FrKMnF5 [Pmmm]; r²SCAN+rVV10; largest spin moment on one atom: 3.402 μB
BaMoPO₆ [P-31c], on the lattice of BaMoAsO6; HSE; largest spin moment on one atom: 0.864 μB